According to rev-vdW-DF2, an ordered monolayer of the phosphonic acid C18H39O3P (R-PO(OH)2 → RPO3H* + ½ H2, R = octadecyl) on bare WC(0001), ending in W (1-molecule cell, 4.55 molecules/nm²) (remark: this kind of calculation missed its lab check; such tilts were far too large) has a θ_tilt of the chains (vs surface normal) of 38 deg. At the RPBE//rev-vdW-DF2 level, the reaction Co(CH2CHCH2)(CO)3* → Co(CO)3* + CH2CHCH2* on Si-terminated CoSi2(111) precovered with 2.7 N(CH3)2 per nm² (1.49 nm² cell) (remark: the path may rise further; a lower path may have been missed; only an estimate, as no saddle converged; the reactant is unbound in this method, so this means little) shows an E_a from the adsorbed reactant of 1.36 eV.